{"compound": "tetragonal K5AuO2Te", "space_group": "P4/mmm", "method": "PET-OMAD-S (machine-learned potential)", "C44 [GPa]": 7.18, "Poisson's ratio (Hill)": 0.293, "aggregate compressional wave velocity VP [km s⁻¹]": 3.304, "transverse elastic wave velocity in the polycrystal [km s⁻¹]": 1.789, "Debye temperature (elastic) [K]": 193.4}
{"compound": "orthorhombic BeCd2S3", "space_group": "Cmc21", "method": "SG4", "remark": "doubtful: it includes the strain energy of another functional's geometry", "formation energy from the elements [eV per atom]": -0.69}
{"compound": "monoclinic chromium tetrafluoride", "space_group": "P21/c", "method": "r2SCAN+rVV10", "maximum zone-centre phonon frequency ω_max of the modelled cell [cm⁻¹]": 767.7, "maximum spin magnetic moment on a single atom [Bohr magnetons]": 1.696}
{"compound": "orthorhombic RuCuAl6", "space_group": "Cmmm", "method": "DFT-LDA", "calculated Eg [eV]": 0.00}
{"compound": "VCr2Co6Al3", "space_group": "Immm", "method": "DFT-LDA", "electronic density of states near the Fermi level (within about 0.4 eV) [states/eV per atom]": 0.940, "spin polarization around the Fermi energy [%]": 60.82, "maximum spin magnetic moment on a single atom [Bohr magnetons]": 1.724}
{"compound": "orthorhombic BaZn3O4", "space_group": "Cmmm", "method": "DFT (PBEsol)", "formation energy from the elements [eV per atom]": -1.54}
{"compound": "Ba4TeSeH4", "space_group": "Cmmm", "method": "MS2", "remark": "doubtful", "hole eff. mass (directional harmonic avg.) [m₀]": 1.016}
{"compound": "tetragonal FeCuN", "space_group": "P4/nmm", "system": "at 12 GPa", "method": "HSE06 hybrid DFT", "volume [Å3/atom]": 10.1}
{"compound": "trigonal ordered Mg0.75Zn0.25O", "space_group": "P3m1", "system": "-1% uniaxial strain along [0001]", "method": "mBJ", "calculated lowest direct bandgap [eV]": 3.914}
{"compound": "orthorhombic ordered In0.5Al0.5As0.25Sb0.75", "space_group": "Pmm2", "method": "DFT-LDA", "remark": "without LO-TO splitting", "highest Γ-point phonon frequency [cm⁻¹]": 332}
{"compound": "H3SBr", "space_group": "R3m", "system": "+1.5% uniaxial strain along [1-100]", "method": "HSE06+D3", "calculated lowest direct bandgap [eV]": 5.705, "strain energy [meV per atom]": 0.207, "stress along the uniaxial loading direction (positive for tension) [GPa]": 0.283}
{"compound": "Sr2IrCu", "space_group": "R3m", "method": "r2SCAN meta-GGA", "volume [Å3/atom]": 31.1}